Computed values

We ran r²SCAN on MgTaO3 (P21/c) and found that its theoretical density is 7.65 g cm⁻³, its E_hull (compound itself excluded from the hull) is 36 meV atom⁻¹ and its cohesive energy per atom is 6.59 eV atom⁻¹.
We ran r2SCAN+rVV10 on triclinic mercury tungsten iodide (HgWI6) (P-1, No. 2) and found that its theoretical density is 5.99 g cm⁻³, its E_hull (compound itself excluded from the hull) is 31 meV atom⁻¹ and its cohesive energy per atom is 2.41 eV atom⁻¹.
We ran LAK on ZnAlSiP3 (Cm) and found that its theoretical density is 2.95 g cm⁻³ and its E_hull (compound itself excluded from the hull) is 45 meV atom⁻¹.
When orthorhombic calcium indium oxide (Ca2In2O5) (Cmcm, No. 63) (no spin) is calculated with r²SCAN, the theoretical density is 5.51 g cm⁻³ and the cohesive energy per atom is 5.03 eV atom⁻¹.
When tetragonal tantalum beryllium carbide (Ta3Be12C10) (P4/mmm, No. 123) is calculated with r²SCAN, the theoretical density is 6.49 g cm⁻³, the E_hull (compound itself excluded from the hull) is 198 meV atom⁻¹, the cohesive energy per atom is 6.00 eV atom⁻¹ and the total density of states (TDOS) at EF is 0.08 per eV per atom.
When rhombohedral zirconium oxide (Zr3O) (R-3c, No. 167) is calculated with r²SCAN, the theoretical density is 6.68 g cm⁻³, the cohesive energy per atom is 6.50 eV atom⁻¹ and the total density of states (TDOS) at EF is 0.343 per eV per atom.
When triclinic hafnium germanide (Hf6Ge) (P1, No. 1) is calculated with r²SCAN, the theoretical density is 12.88 g cm⁻³, the E_hull (compound itself excluded from the hull) is 54 meV atom⁻¹, the cohesive energy per atom is 6.26 eV atom⁻¹ and the total density of states (TDOS) at EF is 0.59 per eV per atom.
When triclinic barium molybdenum oxide (BaMo2O6) (P-1, No. 2) is calculated with r²SCAN, the theoretical density is 5.29 g cm⁻³, the E_hull (compound itself excluded from the hull) is 72 meV atom⁻¹, the cohesive energy per atom is 5.84 eV atom⁻¹ and the total density of states (TDOS) at EF is 0.13 per eV per atom.
When triclinic NiCO3·5H2O (P1, No. 1) is calculated with r2SCAN+rVV10, the theoretical density is 2.17 g cm⁻³, the E_hull (compound itself excluded from the hull) is 32 meV atom⁻¹ and the cohesive energy per atom is 4.07 eV atom⁻¹.
When TiTaMn3Co (P63mc) (no spin) is calculated with r²SCAN, the theoretical density is 10.07 g cm⁻³, the cohesive energy per atom is 4.53 eV atom⁻¹ and the total density of states (TDOS) at EF is 1.161 per eV per atom.
When triclinic CaGe2As2 (P-1, No. 2) is calculated with r²SCAN, the theoretical density is 4.52 g cm⁻³, the cohesive energy per atom is 3.46 eV atom⁻¹ and the total density of states (TDOS) at EF is 0.07 per eV per atom.
When orthorhombic Ga2Ru3FeMoSc (Cmme, No. 67) is calculated with PBEsol, the theoretical density is 9.57 g cm⁻³, the E_hull (compound itself excluded from the hull) is 37 meV atom⁻¹ and the total density of states (TDOS) at EF is 0.70 per eV per atom.
We ran PBEsol on Ni2Pd4Te (P4/mmm) and found that its theoretical density is 10.36 g cm⁻³, its E_hull (compound itself excluded from the hull) is 126 meV atom⁻¹ and its total density of states (TDOS) at EF is 1.54 per eV per atom.
When monoclinic Al2BeGeN4 (Pc, No. 7) is calculated with r²SCAN, the theoretical density is 4.04 g cm⁻³, the E_hull (compound itself excluded from the hull) is 18 meV atom⁻¹ and the cohesive energy per atom is 5.42 eV atom⁻¹.
We ran r²SCAN on orthorhombic ScGeNbO6 (Pbca, No. 61) and found that its theoretical density is 5.43 g cm⁻³, its E_hull (compound itself excluded from the hull) is 25 meV atom⁻¹ and its cohesive energy per atom is 6.31 eV atom⁻¹.
We ran r²SCAN on monoclinic barium gallium titanium oxide (BaGa2TiO6) (C2/m, No. 12) and found that its theoretical density is 5.92 g cm⁻³, its E_hull (compound itself excluded from the hull) is 32 meV atom⁻¹ and its cohesive energy per atom is 5.66 eV atom⁻¹.